Simulation summary

r2SCAN+SOC gives La4Pd4ZnSn3 in Pm (remark: doubtful: it includes the strain energy of another functional's geometry) a ΔE_mix vs. Pnma LaPdZn and Pnma LaPdSn of 9.292 meV per atom.
rev-vdW-DF2 gives La2Pd2ZnSn in Pmc21 (remark: doubtful: it includes the strain energy of another functional's geometry) a ΔE_mix vs. Pnma LaPdZn and Pnma LaPdSn of 19.50 meV per atom.